Calculated properties

brownmillerite tetracalcium aluminoferrite (transition: Néel) was studied in r2SCAN+U fit to orders, where its mean-field Néel temperature T_N from energy mapping equals 805 K, its Weiss temperature θ from a fit to spin-configuration energies equals -932 K, its width of the magnon spectrum from mapping the energies of magnetic orders onto a spin model equals 83 meV and its magnon velocity from energy mapping equals 33.8 km s⁻¹.

calcite-type ferric borate (transition: Néel) was studied in r2SCAN+U+rVV10 fit to orders, where its mean-field Néel temperature T_N from energy mapping equals 425 K, its Weiss temperature θ from a fit to spin-configuration energies equals -475 K, its width of the magnon spectrum from mapping the energies of magnetic orders onto a spin model equals 44 meV and its magnon velocity from energy mapping equals 16.3 km s⁻¹.

MgVO$_{3}$ in Cmcm (transition: Néel) was studied in r2SCAN fit to orders, where its mean-field Néel temperature T_N from energy mapping equals 45 K, its Weiss temperature θ from a fit to spin-configuration energies equals 41 K, its width of the magnon spectrum from mapping the energies of magnetic orders onto a spin model equals 46 meV and its magnon velocity from energy mapping equals 1.9 km s⁻¹.